We ran r2SCAN on ZnGeWO6 in P312 and found that its ρ_calc is 7.21 g/cm³, its E_compound − E_competing phases is 136 meV atom⁻¹ and its cohesive energy Ec is 5.27 eV/atom. We ran r2SCAN on the (100) surface of FeIrAl2 in I4/mmm and found that its specific surface energy is 2.10 J m⁻².